{"compound": "rutile SnO2", "space_group": "P42/mnm", "system": "Y on Sn's site, charge +1, spin 1, about C2v symmetry", "method": "r2SCAN on HSE06 geometries", "N↑ − N↓ summed over all O atoms [electrons]": 2.06, "N↑ − N↓ summed over all Sn atoms [electrons]": -0.04, "N↑ − N↓ summed over all Y atoms [electrons]": -0.01}
{"compound": "monoclinic ZrO2", "space_group": "P21/c", "system": "point defect Tc_{Zr}, charge state -3, total spin 1, approximate point group C1", "method": "r2SCAN on HSE06 geometries", "remark": "this charge is never the stable one; the ground state is unsure", "N↑ − N↓ summed over all O atoms [electrons]": 0.31, "N↑ − N↓ summed over all Tc atoms [electrons]": 1.81, "N↑ − N↓ summed over all Zr atoms [electrons]": -0.12}